Computed values

Q: What does PBEsol (partly with r2SCAN force constants) + T-matrix and Boltzmann transport give for a Te-for-C substitution (Te$_{C}$) in 4H-SiC (P6$_3$mc) (4H, C(k) site, neutral charge state, defect concentration 1×10²⁰ cm⁻³, directionally averaged) (remark: the same calculation in r2SCAN missed its lab check; from a small supercell, whose images affect the defect strongly)?
A: The lattice thermal conductivity at 300 K (free paths limited by boundaries to 20 nm) is 23.2 W/(m K), the lattice thermal conductivity at 300 K (free paths limited by boundaries to 100 nm) is 46.2 W/(m K) and the lattice thermal conductivity at 300 K (free paths limited by boundaries to 1000 nm) is 70.0 W/(m K).

Task: estimate the r2SCAN + T-matrix and Boltzmann transport result for a Si-for-Al substitution (Si$_{Al}$) in AlSb (defects of charge +1 at 1 × 10²⁰ cm⁻³, no scattering by free electrons or holes) (remark: this method missed its lab check on dopants that give free carriers; the defect's scattering is probably a little low).
Answer: lattice thermal conductivity at 300 K (free paths limited by boundaries to 20 nm) 5.50 W/(m K), lattice thermal conductivity at 300 K (free paths limited by boundaries to 100 nm) 14.4 W/(m K) and lattice thermal conductivity at 300 K (free paths limited by boundaries to 1000 nm) 31.8 W/(m K)

Q: What does r2SCAN + T-matrix and Boltzmann transport give for a Zn-for-Ga substitution (Zn$_{Ga}$) in monoclinic Ga$_2$O$_3$ (Ga_tet site, -1 charge state, n$_{def}$ = 1×10²⁰ cm⁻³, scattering by free carriers not included, isotropic average) (remark: this method missed its lab check on dopants that give free carriers; the defect's scattering is probably a little low)?
A: The lattice thermal conductivity at 300 K (free paths limited by boundaries to 20 nm) is 5.86 W/(m K), the lattice thermal conductivity at 300 K (free paths limited by boundaries to 100 nm) is 9.60 W/(m K) and the lattice thermal conductivity at 300 K (free paths limited by boundaries to 1000 nm) is 14.6 W/(m K).

Task: estimate the HSE06 (partly with r2SCAN force constants) + T-matrix and Boltzmann transport result for a B-for-In substitution (B$_{In}$) in ZnInGaO$_4$ (R3m) (direction-averaged, ordered structural model, charge-neutral, boron displaced from the lattice site on relaxation, like an interstitial with an adjacent vacancy) (remark: the same calculation in r2SCAN missed its lab check; the real, disordered material conducts heat much less well).
Answer: lattice thermal conductivity at 300 K (1e17 defects/cm³) 25.4 W/(m K), lattice thermal conductivity at 300 K (1e18 defects/cm³) 25.2 W/(m K), lattice thermal conductivity at 300 K (1e19 defects/cm³) 23.6 W/(m K), lattice thermal conductivity at 300 K (1e20 defects/cm³) 16.7 W/(m K) and lattice thermal conductivity at 300 K (1e21 defects/cm³) 7.50 W/(m K)

Task: estimate the HSE06 (partly with r2SCAN force constants) + T-matrix and Boltzmann transport result for the N vacancy in AlN (defects of charge +1 at 1 × 10²⁰ cm⁻³, no scattering by free electrons or holes) (remark: the same calculation in r2SCAN missed its lab check on dopants that give free carriers; the defect's scattering is probably a little low; a lower structure may have been missed; this charge state may not be the stable one).
Answer: lattice thermal conductivity at 300 K (perpendicular to c) 189 W/(m K) and lattice thermal conductivity at 300 K (along c) 173 W/(m K)

Q: What does PBEsol (partly with r2SCAN force constants) + T-matrix and Boltzmann transport give for a Bi-for-In substitution (Bi$_{In}$) in InP (neutral, defect concentration 1 × 10²⁰ cm⁻³) (remark: the same calculation in r2SCAN missed its lab check; from a small supercell, whose images affect the defect strongly)?
A: The lattice thermal conductivity at 300 K (free paths limited by boundaries to 20 nm) is 3.33 W/(m K), the lattice thermal conductivity at 300 K (free paths limited by boundaries to 100 nm) is 6.43 W/(m K) and the lattice thermal conductivity at 300 K (free paths limited by boundaries to 1000 nm) is 10.6 W/(m K).

Task: estimate the HSE06 (partly with r2SCAN force constants) + T-matrix and Boltzmann transport result for a Li-for-Mg substitution (Li$_{Mg}$) in MgO (defects of charge -1 at 1 × 10²⁰ cm⁻³, no scattering by free electrons or holes) (remark: the same calculation in r2SCAN missed its lab check on dopants that give free carriers; the defect's scattering is probably a little low).
Answer: lattice thermal conductivity at 300 K (with only the defect's force-constant change) 48.2 W/(m K)

Task: estimate the PBEsol (partly with r2SCAN force constants) + T-matrix and Boltzmann transport result for a Sn-for-Zn substitution (Sn$_{Zn}$) in ZnO (q = +2, without phonon-carrier scattering, orientational average) (remark: the same calculation in r2SCAN missed its lab check on dopants that give free carriers; the defect's scattering is probably a little low; the change in the bonds probably reaches beyond the atoms calculated).
Answer: lattice thermal conductivity at 300 K (1e17 defects/cm³) 46.4 W/(m K), lattice thermal conductivity at 300 K (1e18 defects/cm³) 46.1 W/(m K), lattice thermal conductivity at 300 K (1e19 defects/cm³) 43.6 W/(m K), lattice thermal conductivity at 300 K (1e20 defects/cm³) 32.2 W/(m K) and lattice thermal conductivity at 300 K (1e21 defects/cm³) 13.9 W/(m K)